First-principles data

Calculations on conversion of the ring species cyclo[CH(O)CH2CH2CHCHCH2CH2CH]* to cyclo[CCH2CH2CH(O)CHCH2CH2CH]* with release of H* onto Rh(211) with optB88-vdW//rev-vdW-DF2 (remark: the same calculation in rev-vdW-DF2 missed its lab check) yield an E_a from the adsorbed reactant of 0.42 eV.
Calculations on a Ga atom (neighbours O at 1.81, 1.81, 1.87 and 1.99 Å; nearest metal Zn at 2.87 Å; 5.68 Å from the defect) at an O vacancy holding one H (charge 0; as H on metal; the missing O was bonded to 1 Ga and 3 Zn; nearest metals Ga at 1.8 Å, Zn at 1.9 Å, Zn at 2.2 Å, Zn at 2.7 Å and Zn at 3.3 Å) in a-In–Ga–Zn–O with cation ratio In:Ga:Zn = 1:3:6 with HSE06 on r²SCAN geometries (remark: not checked against measurements; a learned potential made the glass; this method's Ga and In couplings were 30 to 70% too small in two measured radicals; the isotropic part lacks core polarization; this form is never the stable one in HSE06) yield a ⁶⁹Ga Fermi-contact hyperfine constant of 87.0 MHz, a ⁶⁹Ga hyperfine tensor principal component with the smallest absolute value of 62.0 MHz, a principal ⁶⁹Ga HFCC (middle in magnitude) of 67.0 MHz and a ⁶⁹Ga hyperfine principal value (largest in magnitude) of 131 MHz.
With HSE06 on r²SCAN+rVV10 geometries, we obtain for antipolar Pbca ZrO2 co-doped with 3.12% Al and 3.12% Ga on the cation sublattice and charge-compensated by 1.56% vacancies on the O sublattice (stress-free, one quasi-random Zr30AlGaO63 cell) (remark: not checked against measurements) a calculated E_g (counting any defect levels) of 5.23 eV.
Calculations on an O atom (bonded to 1 In and 2 Ga; 3.91 Å from the defect) at an O vacancy holding one H (charge +1; as H on metal; the missing O was bonded to 2 In and 1 Ga; nearest metals Ga at 1.5 Å, In at 2.2 Å, In at 2.7 Å, Ga at 3.5 Å and Ga at 3.6 Å) in a-InGaZnO4 model prepared by cooling at 270 K/ps with HSE06 on r²SCAN geometries (remark: such values missed their lab check; a learned potential made the glass) yield an electric quadrupole coupling constant C_Q of the O-17 nucleus of 4.36 MHz.
Calculations on half-Heusler MgNiBi with r²SCAN+SOC (remark: not checked against measurements) yield an electron-phonon coupling constant λ of 0.274, a transport lambda from the Eliashberg transport spectral function, 2∫α²_trF(ω)/ω dω of 0.266 and an Allen-Dynes logarithmic average phonon frequency of 14.1 meV.
Calculations on a C atom (in C7H9Ru; bonded to H, 2 C and Ru; one of 4 alike) of the adsorbed product of the step O-H* + Ru(EtCp)(dmpd) → O-Ru(EtCp)* + Hdmpd (dmpd = 2,4-dimethylpentadienyl) on hydroxylated monoclinic HfO2 (-111) facet with 2.3 terminal OH and 2.3 μ-OH groups per nm² (coverage 0.76 per nm²) with r²SCAN ΔSCF on r²SCAN+rVV10 geometries (remark: its lab check passed, but had no case like this; the product may have lower forms) yield a binding energy E_b of the carbon 1s level with respect to the vacuum level of the surface without adsorbates (calibrated to one measured line) of 289.90 eV.
Calculations on 2H-WSe2 (P63/mmc) with As on 2.08% of the Se sites (6.7×10²⁰ cm⁻³) (bulk layered crystal, periodic array of neutral dopants, at the undoped r2SCAN+rVV10 lattice) with r²SCAN on r²SCAN+rVV10 geometries (remark: not checked against measurements) yield a Δ(E_VBM − E_F) on switching on spin-orbit coupling for the pristine host in the rigid-band approximation (RBA) at the same p-type carrier density of -0.056 eV.
Calculations on dissociation of adsorbed SiH2I into SiH2* and I* on Si-terminated t-WSi2(112) (tetragonal) with harmonic transition-state theory on RPBE//rev-vdW-DF2 (remark: no saddle, as the path falls straight to the products) yield a log10(k_f/s⁻¹) at 200 °C of 8.3, a log10(k_f/s⁻¹) at 300 °C of 9.0, a log10(k_f/s⁻¹) at 400 °C of 9.4 and a 300 °C reverse rate constant per site at unit coverages, log10(k/s⁻¹) of 5.2.
With HSE06 on r²SCAN+rVV10 geometries, we obtain for antipolar Pbca HfO2 co-doped with 6.25% Al and 6.25% Y on the cation sublattice and charge-compensated by 3.12% vacancies on the O sublattice (stress-free, one quasi-random Hf28Al2Y2O62 cell) (remark: not checked against measurements; the polar phase is strongly distorted) a total energy relative to the ferroelectric orthorhombic phase (Pca21) of -5.5 meV per formula unit.
Calculations on SiHI2* ⟶ SiHI* + I* at the Si-terminated (011) facet of PtSi (lattice constants b < a < c) with RPBE//rev-vdW-DF2 (remark: not checked against measurements) yield a surface reaction energy ΔE, each adsorbate in its own cell of -0.22 eV.
With GGA-PBEsol, we obtain for monoclinic ZrO2 (P21/c) (clamped to the polar phase's (111) plane at 0% biaxial strain, in its own lowest orientation) (remark: not checked against measurements; the monoclinic phase is strongly distorted) a mean static relative permittivity at constant strain of 26.3, a clamped static ε_⊥, with the long axis at approx. 55° and the twofold axis at approx. 55° to the film normal and the normal within its acute angle of 23.2, a mean optical dielectric constant of 5.30, a lowest principal static dielectric constant at constant strain of 17.9, an intermediate principal component of the static permittivity tensor (clamped) of 25.1 and a maximum principal value of the clamped static dielectric tensor (constant strain) of 35.8.
Calculations on the gas-phase dissociation ZnMe(NCO) → ZnMe + NCO with r²SCAN-D4//ωB97X-D3(BJ) (remark: not checked against measurements) yield an energy required to break the bond at T = 0 K of 4.47 eV.
Calculations on the reaction BH2* → BH* + H* (decomposition of an adsorbed fragment; the group's H moves to a surface Ge atom that is two bonds from its site, and its B atom bonds to a surface Ge atom that is bonded to its site) at the two atoms of one dimer (Ge-BH2 and Ge-H) on otherwise clean Ge(001)-2×1, strained by −3.0% in its plane (2.41 nm² cell) with r²SCAN+rVV10 (remark: this method missed its lab check on barriers; the surface rearranged as it relaxed) yield an activation barrier of 1.63 eV and an energy barrier of the reverse step of 1.07 eV.
Calculations on the reaction Si-Si + HF → Si-F + H-Si of one molecule with one Si-Si bond in Si-rich a-SiN:H with 13 at.% H (Si52N56H16 model) (at one 2.33 Å bond picked as typical, with the attacked Si bonded to 3 N and 1 Si, and the leaving Si to 2 N and 2 Si at angles of 102°, 111° and 134° to the bond, at the transition state) with r²SCAN+rVV10 (remark: the glass is a bond-switching model; other bonds change too) yield an imaginary normal-mode frequency with the remainder of the glass matrix immobilized of 332 1/cm, an interatomic distance between the attacked and leaving silicon atoms of 2.40 Å, a d(Si–F) between the attacked atom and the F from the molecule of 2.45 Å, a distance between the F of the molecule and the transferred H of 1.43 Å and a Si(leaving)–H(transferred) distance of 1.65 Å.
With r²SCAN on r²SCAN+rVV10 geometries, we obtain for an O atom (in a molecule with no bond to the surface; bonded to C; accepting an H bond from O) of intact adsorbed CF3COOH on amorphous Al2O3 surface with OH at an areal density of 7.2 nm⁻² (coverage 0.90 per nm²) (remark: one small patch, and a learned potential made the glass; the surface is metastable, as it has a lower form; at best metastable, as a reacted form is lower) a ground-state Bader charge of O of -1.22 e, a Bader charge on O in the core-hole state, including the charge of the hole of -0.69 e and an adsorbate Bader electron gain in the core-hole state (overstates charge transfer) of 0.12.
Calculations on H2 adsorbed on Ru(0001) surface with a full monolayer of hydrogen adsorbed at fcc sites (1.01 nm² cell) with r²SCAN+rVV10 (remark: not checked against measurements) yield an energy of molecular adsorption, with negative values meaning bound of -0.04 eV.